At the GW (G0W0@r2SCAN) level, CaIrO3-type Fe₂O₃ shows a calculated band gap of 1.56 eV. In the lab, Fe2O3 (hematite, R-3c) shows a band gap of 2.2 eV.